First-principles data

r²SCAN predicts that Ta3N5 (space group Cmcm) has a computed Eg of 1.59 eV.
r²SCAN gives the (0001) surface of NdNi6Ge4 (space group P-6m2) (no spin) a specific surface energy of 1.58 J/m^2.
r2SCAN+rVV10 predicts that cubic caesium tin bromide has a ΔEf of -1.35 eV per atom.
RPBE predicts that Ni7Pt(111) surface (space group Fm-3m, #225) has an energy of hydrogen adsorption with the revised Perdew–Burke–Ernzerhof (RPBE) functional of -0.52 eV, an energy of oxygen adsorption with the revised Perdew–Burke–Ernzerhof (RPBE) functional of 0.03 eV and a RPBE adsorption energy difference E_ads(H) − E_ads(O) of -0.55 eV.
HSE06 with spin-orbit coupling gives Sr2Ag2ZrS5 (space group C2/m, #12) an Eg,dir − Eg (HSE06+SOC) of 0.31 eV and a spin–orbit lowering of the HSE06 gap Eg of 0.01 eV.
HSE06 predicts that lithium bismuthate (space group Pccn, #56) has a computed minimum direct energy gap of 1.60 eV. Experiment gives it an optical gap of 1.8 eV (diffuse reflectance).
RPA, on RPBE's structures predicts that Ti6N5(021) surface (space group C2/m, #12) has an adsorption energy of CO in the random phase approximation of -1.75 eV.
r²SCAN gives Ta4Fe3 (space group P6/mmm, #191) a volume of 15.0 Å3/atom.
HSE06+D3 predicts that Au3(NO2)4(NO3)16As (space group P-1, #2) has a volume of 13.2 Å3/atom.
r²SCAN predicts that La8Ga2Ti2O19 (space group Pm, #6) has a ΔEf of -3.40 eV per atom.
HSE06 gives Ba3Mo2O9 (space group R-3c, #167) a ΔEf of -2.57 eV per atom.
r²SCAN predicts that Sc5Pd2Ga5 (space group Immm) has a density of 5.93 g/cc, an E_compound − E_competing phases of 38 meV/atom, a cohesion energy of 4.29 eV per atom and a DOS at the Fermi level of 0.66 per eV per atom.
r²SCAN predicts that SrCaSi3 (space group Cmcm, #63) has a net magnetization of 0.00 μB/atom.
r²SCAN predicts that iron monoboride(010) surface (space group Cmcm, #63) has an electron work function of 4.43 eV. In experiments on FeB (Pnma), the work function is 3.6 eV.
PBEsol gives MnPd72Si23 (space group P1) (remark: the magnetic order is undecided) a maximum atomic magnetic moment μ_max of 3.72 μ_B, a saturation magnetization of 0.04 T and a spin polarization ratio at the Fermi energy (absolute value) of 7 %.
r2SCAN+rVV10 predicts that CrGa15Bi8P8(011) surface (space group C2, #5) has a specific surface energy of 0.71 J/m^2.